compound; space group; case; functional; result
cubic MnIn12; Im-3; at p = 3 GPa; MS-PBEl; "DOS near E_F (about ±0.4 eV) 0.470 states/eV per atom; spin polarization P close to the Fermi level -16.53 %; largest local magnetic moment (spin contribution) 3.905 Bohr magnetons"
cubic InAt; Fm-3m; -; DFT (LDA); calculated E_gap 0.81 eV